DFT results

Calculations on Pd3P2Se6S2 in P-3m1, trigonal with r²SCAN+rVV10 yield a first moment of the normalized palladium partial phonon density of states of 150 cm^-1, a first moment of the normalized phosphorus partial phonon density of states of 385 cm^-1, a first moment of the normalized selenium partial phonon density of states of 162 cm^-1 and a first moment of the normalized sulfur partial phonon density of states of 210 cm^-1.